First-principles data

Calculations on WS2, 6 layers, stacking AbA BcB AbA BcB CaC AbA (atomic planes listed from the bottom, A/B/C for anions and a/b/c for cations) with LDA (remark: not checked against measurements; the LDA lacks long-range dispersion) yield an interlayer binding energy (per interface) of 12.09 meV/Å².